Simulation summary

Al3B3N3SbP2 [No. 157], -0.75% (0001) biaxial strain by r²SCAN => onset of the high-absorption region (α ≥ 10/μm) 2.859 eV, 589 nm reflectivity 25.88 %, n(589 nm) 3.068, optical extinction coefficient at a wavelength of 589 nm 0.081, n(193 nm) 2.496, optical extinction coefficient at a wavelength of 193 nm 1.454
CuV2O6 [P-1], -1.6% biaxial strain in the (001) plane by r²SCAN => theoretical energy gap 1.3 eV
intermetallic Ta5VCr2 [No. 139] by r²SCAN-L => electronic DOS in a window of about ±0.2 eV centered on the Fermi energy 1.356 states/eV per atom
intermetallic Ta4FeCu3 [No. 123] by GGA-PBEsol => compression modulus 205 GPa
intermetallic U4ReOsAl6 [No. 164], ε_[0001] = +1.5%, uniaxial by r²SCAN (remark: doubtful) => strain energy 2.373 meV per atom, longitudinal stress in uniaxial tension (+) or compression (−) 2.670 GPa
GaAl3P3As [No. 6] by SCAN+rVV10 => ΔHf -0.6 eV per atom
Pd3Hg4 [Immm] by GGA-PBEsol => electronic DOS in a window of about ±0.2 eV centered on the Fermi energy 0.317 states/eV per atom
SrGaSiH [No. 156], +2.4% (10-10) biaxial strain by r²SCAN => lowest zone-centre optic mode frequency (negative when imaginary) 117.5 cm-1
C4H3N3 [No. 7], external pressure of 6 GPa by rVV10 (remark: without LO-TO splitting) => ω_max(Γ) 3230 cm-1
iron indium silicide (Fe2InSi) [No. 123], (110)-layered antiferromagnetic order by PBEsol+SOC (remark: doubtful: the average over energy may be far from the value at the Fermi level itself, and can even change the other way) => electronic DOS in a window of about ±0.4 eV centered on the Fermi energy 1.185 states/eV per atom
intermetallic Ag2Al [No. 139] by r²SCAN => electronic DOS in a window of about ±0.2 eV centered on the Fermi energy 0.207 states/eV per atom, average Fermi velocity 12.77 10⁵ m/s
La2Ni4CoSi3 [P-4m2], +1.8% shear strain between [100] and [001] by MACE-MPA-0 (machine-learned potential) => strain energy 0.673 meV per atom, shear stress component 0.741 GPa
intermetallic ZrCo5 [No. 216], ε_[111] = -2.4%, uniaxial by EAM (force field) => cell volume per atom 12 A^3/atom
Hg2Mn2SeTe3 [P3m1] by PET-OMat-S (machine-learned potential) => compression modulus 36 GPa
C2H6Cl5SeTa [No. 36] by r²SCAN+D3(BJ) (remark: doubtful) => CBM effective mass 4.93 m0
aluminum titanium oxide (Al2Ti2O7) [No. 227] by rigid-ion Morse (force field) => compression modulus 209 GPa
GeClI [No. 62] by optB88-vdW => cell volume per atom 29 A^3/atom
Na2PbSiSe4 [I-42m] by MGGAC (remark: doubtful) => CBM effective mass 0.60 m0
intermetallic Ta5W4Mo [No. 123] by PBEsol+DMFT => maximum PM-phase persistent d-shell moment 0.064 Bohr magnetons, maximum instantaneous local moment of a d shell 1.728 Bohr magnetons, m*/m_band 1.012
intermetallic Eu2MgZnAl6 [No. 21] by GGA-PBEsol => largest Zn–ligand distance in the first coordination shell 2.583 angstrom
full-Heusler MnCo2Ge, +2% (111) biaxial strain by HSE => cell volume per atom 12 A^3/atom
intermetallic CdZn [No. 221] by PBEsol+D3(BJ) => electronic DOS in a window of about ±0.2 eV centered on the Fermi energy 0.369 states/eV per atom
fergusonite LuNbO4, +3% (001) biaxial strain by GGA-PBEsol => onset of the high-absorption region (α ≥ 10/μm) 4.312 eV, 589 nm reflectivity 16.24 %, n(589 nm) 2.350, optical extinction coefficient at a wavelength of 589 nm 0.000, n(193 nm) 2.716, optical extinction coefficient at a wavelength of 193 nm 0.947
Cd3Hg2ZnSe6 [P3m1] by MACE-MPA-0 (machine-learned potential) => lowest zone-centre optic mode frequency (negative when imaginary) 17.91 cm-1